Simulation summary

| Formula | System | Theory | Remark | Adsorption energy (negative if bound) [eV] |
|---|---|---|---|---|
| SiMe3(OEt) adsorbed on hydroxylated anatase TiO2(001), with 4.7 terminal OH per nm² | molecular adsorption, coverage 0.78 nm⁻² | ωB97M-V//r2SCAN+rVV10 | not checked against measurements; the real surface's reconstruction is left out | -0.91 |